DFT results

GeSi2H (P-3m1) by r2SCAN+rVV10 => E<sub>form</sub> 0.0 eV/atom